Computed values

Formula; Case; Theory; Remark; Result
Si–O bond cleavage in Si(OSiH3)(OH)2-OSiH3 (a cluster model of SiO2) by H3PO4 together with H3O⁺ in aqueous solution; associative route in 1 M pre-associated etchant with 3 extra explicit solvent waters; ωB97M-V/C-PCM//B3LYP-D4; this method missed its lab check; "overall free-energy barrier ΔG‡ (25 °C, largest climb from the reactants or any earlier minimum) 68.2 kJ mol⁻¹; log10 of the reaction rate per bond in 1/s from the Eyring equation at 25 °C with the preassociated etchant complex at 1 M 0.9"
the aqueous cleavage of the Si-O bond of Si(OSiH3)2(CH3)-OSiH3 (a cluster model of a low-k organosilicate) by water (helped by ethylenediamine); 3 further explicit waters, etchant at 1 mol/L, an alternative to the lowest path found, associative path; LC-ωPBE-D3(BJ)/SMD//B3LYP-D4; this method missed its lab check; overall free-energy barrier ΔG‡ (25 °C, largest climb from the reactants or any earlier minimum) 69.8 kJ mol⁻¹